Calculated properties

We ran HSE03 on a free-standing 2D crystal of monoclinic ZrSnS₂Se₂ (No. 6) (number of layers: 1) (remark: doubtful) and found that its electron affinity χ is 6.10 eV. When a free-standing 2D crystal of monoclinic SnGeSSe (No. 11) (2 monolayers) is calculated with rev-vdW-DF2, the electron affinity χ is 4.02 eV.